DFT results

compound, case, method, remark, result
"reconstructed β-Si3N4(0001) surface, free of adsorbates", "one impact of a neutral 25 eV Br atom, at normal incidence, lateral offsets 1.78 Å from N (0.8 Å down from the top) and 0.46 Å from Si (1.9 Å down from the top), surface at 0 K", r2SCAN+rVV10 on r2SCAN geometries, "not checked against measurements; a longer run might end differently; one trajectory, not a mean", "ΔE_lasting = E(relaxed slab with Br) + E(whatever left it, at rest) − E(untouched slab) − E(free Br) -1.90 eV"
"HfO2(-111) (monoclinic, clean surface)", "one impact of a neutral 5 eV Cl atom, at normal incidence, lateral offsets 0.80 Å from O (1.2 Å down from the top) and 1.59 Å from Hf (1.2 Å down from the top), surface at 0 K", r²SCAN, "not checked against measurements; one trajectory, not a mean", "ΔE_lasting = E(relaxed slab with Cl) + E(whatever left it, at rest) − E(untouched slab) − E(free Cl) -1.37 eV"
amorphous SiO2 with 4.1 Si-CH3 per nm², "one impact of a neutral 25 eV Xe atom, incident along the normal, aimed at a point 0.1 Å from the highest Si atom, on a line that passes 1.28 Å from H 1.7 Å above the top and 1.40 Å from C 0.8 Å above the top, slab at 0 K", r²SCAN, "not checked against measurements; one trajectory, not a mean; a learned potential made the glass; too near zero to tell its sign", "ΔE from the pre-impact slab and free projectile to the relaxed slab and everything that left it, at rest -0.07 eV"
Si(100)-(2×1):Cl (one Cl per dimer atom) after exchange of 6.8 Cl per nm² for F, "one impact of a neutral 25 eV Ar atom, at normal incidence onto a 0 K slab, aimed 0.1 Å from the highest Si, flight line 0.59 Å from F (height 1.5 Å above the top) and 0.10 Å from Si (at the top)", PBEsol on r2SCAN geometries, "not checked against measurements; one trajectory, not a mean", "ΔE from the pre-impact slab and free projectile to the relaxed slab and everything that left it, at rest 2.93 eV"